Computed values

compound; space group; case; method; calculated energy band gap [eV]
Ag1 Au1 La2 O4; P-1, #2; uniaxial [010] strain of +2%, laterally clamped; DD-r2SCANH; 3.5